Computed values

[harmonic transition-state theory on r2SCAN+rVV10//rev-vdW-DF2] reaction Ni(tmeda)Cl2* → Ni(CH3N(CH3)CH2CHN(CH3)CH3)Cl2* + H* on Al/Ni-terminated NiAl(110) precovered with 7.3 CH3 per nm², 1.64 nm² cell, tmeda: tetramethylethylenediamine (remark: the same calculation in rev-vdW-DF2 missed its lab check on clean surfaces' barriers; may be too fast, as any rise to the separated fragments isn't counted; may be bound too weakly, as this method favours another spin): base-10 logarithm of the forward reaction rate constant in s⁻¹ at 200 °C = -18.9, base-10 logarithm of the forward reaction rate constant in s⁻¹ at 300 °C = -13.2, base-10 logarithm of the forward reaction rate constant in s⁻¹ at 400 °C = -9.2, log10 γ (reaction probability per gas-phase collision with the surface, no blocking by the layer, 300 °C) = -22.1
[r2SCAN+rVV10] amorphous SiO2 with 4.1 OH per nm², reaction O-H* + Si2Cl6 → O-SiCl3* + SiHCl3 (first ligand exchange; SiCl3 = trichlorosilyl), 1.45 nm² cell (remark: one patch of a glass that a learned potential made): net Hirshfeld charge on the reacting H centre at the saddle point = 0.10 e, vacuum-aligned highest occupied eigenvalue of the slab in the final state without any gas-phase product = -8.36 eV, vacuum-referenced LUMO level of the slab after the step and desorption of any gaseous product = -2.12 eV, change in outward dipole moment per cell from the pre-reaction to the post-reaction surface (any gaseous product removed) = -0.15 e Å
[optB88-vdW//rev-vdW-DF2] the reaction N2O* → NO* + N* on Ru(0001) precovered with 0.6 cymene per nm², 1.59 nm² cell, cymene: p-cymene (remark: the same calculation in rev-vdW-DF2 missed its lab check on clean surfaces' barriers; any barrier to entering the layer is left out): ETS − E(gas-phase reactant) = -1.23 eV
[ωB97M-V/SMD//B3LYP-D4] breaking of the Ga–O bond in the [Ga(OH)3-OSi(OH)3]⁻ cluster model of gallium silicate by aqueous OH⁻, with 3 extra water molecules treated explicitly, 1 mol L⁻¹ etchant, via hydrolysis (remark: this method missed its lab check; continuum solvation is poor at so high a charge; includes the metal's uptake of water; the metal may hold too few waters; forms with a further bridge, which can be much lower, were left out): classical barrier height for Ga–O bond rupture relative to separated reactants = -54.6 kJ/mol
[PBEsol at r2SCAN's lattice] cubic Y2O3 (Ia-3), N on O's site next to Si on Y's site, charge -2, C1 symmetry: silicon–nitrogen bond distance in the defect center = 1.728 angstrom
[HISS] α-Al2O3 (R-3c), interstitial Ag, net spin 1 μB at charge 0 and 0 μB at charge -1, in a metastable form at charge 0 (remark: one charge is never the lowest (negative U); this method missed its lab check): (0/1-) acceptor level above the valence band = 6.99 eV, (0/1-) acceptor level below the conduction band = 2.45 eV
[r2SCAN+rVV10] one Ca atom on free-standing monolayer 1H-MoTe2 with two Te vacancies, one in each face and as close as they can be (remark: this method missed its lab check): E_sheet + E_free atom − E_sheet+atom at the most stable site = 3.43 eV, saddle-point energy for permeation relative to the free atom = -2.39 eV, formation energy at the most stable site, referenced to bulk Ca = -1.19 eV, transition-state energy of through-layer migration, bulk calcium as reference = -0.16 eV, energy of the most strongly bound site measured from the adatom state on the pristine sheet = -2.03 eV, energy change from an adatom on the pristine sheet to the transition state for crossing the sheet = -1.00 eV
[r2SCAN meta-GGA] a-InGaZnO (In:Ga:Zn = 1:4:1), O atom (bonded to 3 Ga and 1 Zn; 3.46 Å from the defect) at interstitial H (charge -1; as a hydroxyl; nearest metals Ga at 2.4 Å, In at 2.4 Å, Ga at 2.5 Å, Zn at 2.6 Å and Ga at 2.7 Å) (remark: not checked against measurements; a learned potential made the glass; metals trap two of the electrons, and in HSE06 such forms are almost never as stable as charge +1; without the cell's charged background, about 0.2 eV higher per unit of positive charge; with the core hole its sign may differ): O 1s XPS binding energy shift (initial-state approximation) referenced to the mean of all O sites in the defect-free film = 0.20 eV, O 1s binding energy shift in the initial-state approximation, relative to the same atom without the defect = 0.08 eV
[DD-r2SCAN] 3C-SiC (F-43m), Zn on Si's site, net spin 1 μB at charge -1 and 0 μB at charge -2 (remark: such values missed their lab check): vertical luminescence energy for conduction-band electron capture, initial defect charge -1 = 0.67 eV, vertical optical transition energy for electron ionization at q = -2 = 1.47 eV, vertical emission energy for radiative hole capture at charge state -2 = 1.14 eV, vertical valence-band-to-defect transition energy, initial charge -1 = 1.93 eV
[r2SCAN meta-GGA] amorphous ternary oxide containing indium and gallium in a mole ratio of 1 to 2, O atom (bonded to 3 In and 1 Ga; 2.64 Å from the defect) at an O vacancy holding one H (charge -1; as H on metal; the missing O was bonded to 1 In and 2 Ga; nearest metals Ga at 1.5 Å, In at 1.6 Å, Ga at 2.3 Å, Ga at 3.3 Å and In at 3.4 Å) (remark: not checked against measurements; a learned potential made the glass; metals trap two of the electrons, and in HSE06 such forms are almost never as stable as charge +1; without the cell's charged background, about 0.2 eV higher per unit of positive charge; with the core hole its sign may differ): O 1s XPS binding energy shift (initial-state approximation) referenced to the mean of all O sites in the defect-free film = -0.16 eV, O 1s binding energy shift in the initial-state approximation, relative to the same atom without the defect = -0.01 eV
[r2SCAN+rVV10] PH3 adsorbed on TiN(111), with a full layer of F in the places of the next N, coverage 1.08 per nm², intact (remark: an idealized termination): adsorption-induced deformation energy of the surface = 0.00 eV, molecular deformation energy on adsorption = 0.00 eV, adsorbate-slab interaction energy, excluding deformation energies = -0.17 eV, non-local van der Waals contribution to the adsorption energy = -0.13 eV, zero-point vibrational energy difference upon adsorption = 0.03 eV, highest-frequency harmonic mode of the adsorbate = 2401 cm-1
[r2SCAN + T-matrix and Boltzmann transport] diamond cubic Si (Fd-3m), W on Si's site, charge -1, 1 unpaired electron, no free-carrier scattering, 1e20 defects/cm³, 300 K, relaxation-time approximation (remark: this method missed its lab check on dopants that give free carriers; leaves out scattering by the defect's spin or reorientation; sensitive to a small gap between the defect's levels): 50% accumulation frequency of the lattice thermal conductivity = 3.1 THz, phonon mean free path at 50% cumulative thermal conductivity = 84 nm
[HSE06-D3(BJ)//r2SCAN+rVV10 with a ωB97M-V cluster correction] otherwise saturated H/Si(001)-(2×1) surface, reaction Ge2H5* + H* → GeH2* + GeH4(g) (elimination from an adsorbed fragment; the group's GeH3 leaves with the other site's H, and its Ge atom bonds to that site) at the two atoms of one dimer (Ge-Ge2H5 and Ge-H), computational cell spanning 2.36 nm^2 (remark: not checked against measurements; other bonds change too): reverse barrier, largest rise from a minimum to a saddle = 1.27 eV
[r2SCAN meta-GGA] BeSe (beryllium selenide) (F-43m, #216), cleavage along the (110) plane (remark: this method missed its lab check; leaves out plastic flow and lattice trapping): minimum Griffith mode-I fracture toughness over crack-front directions = 0.389 MPa m^0.5, Griffith K_Ic for the toughest crack-front direction = 0.415 MPa m^0.5
[r2SCAN on r2SCAN+rVV10 geometries] bare TiO2 rutile (110) surface, reacted hexafluoroacetylacetone (enol) (split into C5HF6O2 (on Ti) and H (on O)), coverage 0.87 × 10¹⁴ cm⁻² (remark: other products may be lower): adsorption-induced vacuum level shift ΔE_vac (relative to the surface without adsorbate) = -0.33 eV
[r2SCAN molecular dynamics] initially adsorbate-free Mo(110) slab with Cl added at an areal density of 10.7 nm⁻², recoil ejection of Cl from the surface, 0.84 nm² slab at 0 K, outermost Cl with 1 bond to substrate Mo, launched at 3.488 eV along the outward normal, single run: change in potential energy ΔU at t = 13.78 fs = 0.67 eV, change in potential energy ΔU at t = 25.92 fs = 1.31 eV, change in potential energy ΔU at t = 43 fs = 1.91 eV, change in potential energy ΔU at t = 63.5 fs = 2.30 eV, change in potential energy ΔU at t = 83.49 fs = 2.50 eV, change in potential energy ΔU at t = 110.01 fs = 2.61 eV
[optB88-vdW//rev-vdW-DF2] reaction Rh(CH2CHCHCH2)(Cp)* → Rh(cyclo[CCHCHCHCH])(CH2CHCHCH2)* + H* on Rh(111) (remark: the same calculation in rev-vdW-DF2 missed its lab check; an adsorbate's ring lies on the surface, and has nearly left its metal): Ea from the adsorbed reactant = 0.58 eV
[r2SCAN ΔSCF on r2SCAN+rVV10 geometries] OH/NH-terminated β-Si3N4(0001) with 6.0 OH nm⁻² and 6.0 NH nm⁻², Cl atom (bonded to B; accepting 2 H bonds from O) of intact adsorbed BCl3, coverage 0.67 × 10¹⁴ cm⁻² (remark: not checked against measurements; the surface is metastable, as it has a lower form; a bond of the surface opens): Cl 2p3/2 XPS chemical shift referenced to the Cl atom bonded to B in the free BCl3 molecule = -2.60 eV, initial-state component of the Cl 2p3/2 binding energy shift with respect to Cl bound to B in gaseous BCl3 = -1.13 eV, final-state contribution to the Cl 2p3/2 core-level shift relative to Cl bonded to B in gas-phase BCl3 = -1.47 eV
[rev-vdW-DF2 on r2SCAN+rVV10 geometries] InGaZnO4 with an amorphous structure, reaction Zn-O + NH3 → Zn-NH2 + H-O of one molecule with one Zn-O bond, at one 1.95 Å bond picked for a low transition state and for a low product, with the attacked Zn bonded to 4 O, and the leaving O to 2 Zn, 1 Ga and 1 In at angles of 90°, 104° and 157° to the bond (remark: the same calculation in r2SCAN+rVV10 missed its lab check on reaction energies; a learned potential made the glass; other bonds change too; the search is unsure in glasses with a metal; the attacked bond doesn't fully break): energy of the product minus that of the free molecule plus the empty glass = -0.20 eV
[rev-vdW-DF2] single nickel adatom on a bare TaC(100) surface (remark: the same calculation in r2SCAN+rVV10 missed its lab check on metal adatoms; the program warned about an electronic state): adatom binding energy relative to the free atom (negative = bound) = -3.759 eV
[HSE06 hybrid DFT] HfO2 (hafnium oxide) (Pca21, #29), N–Sr defect pair (N_O–Sr_Hf), most stable configuration of each charge state (remark: the supercell may bias an open shell's anisotropy; its two charges lie on unlike sites or axes; not checked against measurements): (+1/0) charge transition level above the VBM at -1.5% hydrostatic volume change = 1.833 eV, (+1/0) charge transition level above the VBM at +1.5% hydrostatic volume change = 1.915 eV, (+1/0) charge transition level above the VBM at -2% biaxial strain in the (001) plane = 1.549 eV, (+1/0) charge transition level above the VBM at +2% biaxial strain in the (001) plane = 2.206 eV, ε(+1/0) − E_VBM under [100] uniaxial stress at -1% strain = 1.908 eV, ε(+1/0) − E_VBM under [100] uniaxial stress at +1% strain = 1.840 eV
[LC-ωPBE-D3(BJ)/SMD//B3LYP-D4] the aqueous cleavage of the Zr-O bond of Zr(OH)F2-OZr(OH)3 (a cluster model of ZrO2) by acid hydrolysis with H3O⁺, 3 further explicit waters, etchant at 1 mol/L, hydrolysis (remark: this method missed its lab check; includes the metal's uptake of water; the metal may hold too few waters; forms with a further bridge, which can be much lower, were left out): G(reactant complex) − G(separated reactants) at 25 °C = -113.3 kJ/mol, Gibbs energy of activation Δ‡G from separated reactants (zirconium–oxygen bond cleavage, T = 25 °C) = -59.4 kJ/mol, free energy of the product complex with respect to the isolated reactants at 25 °C = -84.8 kJ/mol
[G0W0@ωB97X-D3(BJ)//ωB97X-D3(BJ)] gaseous Te(iPr)2, name: diisopropyltellurium (remark: not checked against measurements): vertical ionization energy from occupied level 8 (counted from the HOMO, degenerate levels as one) = 14.6 eV, vertical ionization energy from occupied level 9 (counted from the HOMO, degenerate levels as one) = 15.1 eV, vertical ionization energy from occupied level 10 (counted from the HOMO, degenerate levels as one) = 15.7 eV, vertical ionization energy from occupied level 11 (counted from the HOMO, degenerate levels as one) = 17.6 eV, vertical ionization energy from occupied level 12 (counted from the HOMO, degenerate levels as one) = 19.2 eV, vertical ionization energy from occupied level 13 (counted from the HOMO, degenerate levels as one) = 20.1 eV
[LAK with a full core hole on r2SCAN geometries] amorphous In-Ga-Zn oxide (In:Ga:Zn = 3:1:1), hydroxyl's O at interstitial H (charge +1) (remark: such values missed their lab check; a learned potential made the glass; some sites aren't minima in HSE06; some sites include a lasting rearrangement of the glass): mean O K-edge centroid energy for 32 sites (528–548 eV window, 1 eV broadening, calibrated against the experimental ZnO peak) = 539.32 eV, O K-edge XANES centroid energy (min. of 32 sites, range 528–548 eV, broadening 1 eV, calibrated to the expt. ZnO peak) = 538.70 eV, highest of 32 site-resolved oxygen K-edge absorption centroids (taken from 528 to 548 eV, spectra broadened by 1 eV and calibrated to the experimental ZnO peak) = 539.98 eV, dispersion (1 s.d.) of oxygen K-edge X-ray absorption centroids across 32 sites = 0.28 eV, normalized first moment of the O K-edge XAS (528 to 548 eV, 1 eV broadening, aligned to the measured ZnO peak), averaged across the 5 sites with bonds to 2 In and 1 Zn = 539.36 eV, E_centroid (O K-edge XAS, 528–548 eV, 1 eV broadening, calibrated to expt. ZnO peak, avg. of the 13 sites bonded to 3 In) = 539.25 eV